Calculations on InAgCu₆Ni₄Sn₄ (C2/m) with OFR2 (remark: doubtful: it includes the strain energy of another functional's geometry) yield a ΔH_mix relative to AgCu₃Ni₂Sn₂ (R-3m) and InCu₃Ni₂Sn₂ (R-3m) of 15.73 meV per atom.